{"compound": "amorphous Ta₂O₅ surface at a coverage of 4.7 OH per nm²", "system": "N atom (in C6H19N3OTa; bonded to 2 C and Ta; one of 3 alike) of the adsorbed product of the step O-Ta(NMe2)4* + H2O → O-Ta(NMe2)3(OH)* + HNMe2 (earlier: Ta(NMe2)5 binds at O-H and loses NMe2 as HNMe2), adsorbate coverage of 0.79 per nm²", "method": "HSE06 ΔSCF on r²SCAN+rVV10 geometries", "remark": "not checked against measurements; one small patch, and a learned potential made the glass; the surface is metastable, as it has a lower form; the product may have lower forms", "N 1s BE shift, ref. N bonded to 2 C and Ta in gaseous Ta(NMe2)5, averaged over 5 such atoms [eV]": 0.02}